| formula | space group | case | theory | result |
|---|---|---|---|---|
| Co$_3$Fe$_2$Pt$_3$ | P-4m2 | +0.8% isotropic strain within the (001) plane | PBE | average volume per atom 13 Å³/atom |
| O$_4$TiV | Pc | [001], [010] shear strain component = +1.12% | PBEsol | density of states within about 0.4 eV of the Fermi energy 0.380 states/eV per atom; DOS spin polarization near E$_F$ 82.38 %; maximum site-projected spin moment 0.945 μB; total energy per atom referenced to zero strain 0.622 meV per atom; shear stress σ$_s$ 1.795 GPa |
| alpha-LiFeO2-type lithium indium oxide | - | +1.2% isotropic strain within the (100) plane | mBJ | calculated lowest direct band-gap energy E$_{dir}$ 4.319 eV |
| Ca6SiGeN2 | Fm-3m | - | MACE-MPA-0 (machine-learned potential) | incompressibility 46 GPa |